At the r2SCAN+rVV10 level, trigonal Ni2Al2Se5 [P-3m1] shows a conduction-band density-of-states effective mass of 6.7 mₑ, an effective density of states at the conduction band edge at 300 K of 4.4e+20 cm⁻³, an energy difference from the first conduction band to the next with the same spin of 0.27 eV, a hole effective mass mh* of 1.3 mₑ, a mdh* of 3.0 mₑ and a Nv at 300 K of 1.3e+20 cm⁻³.
At the r2SCAN+U+rVV10 level, monoclinic cesium tetraiodoferrate(III) [P21/c] shows an average volume of cesium atoms by Bader partitioning of 41.4 Å³, an average volume of iron atoms by Bader partitioning of 14.1 Å³ and an average volume of iodine atoms by Bader partitioning of 50.4 Å³.